HISS gives Hf2CSi (No. 194) a calculated band-gap energy of 0.00 eV.
PBE0@PBE gives AlGa3As4 (11-20) (No. 156) (film 4.0 angstroms in thickness) an EA of 3.09 eV.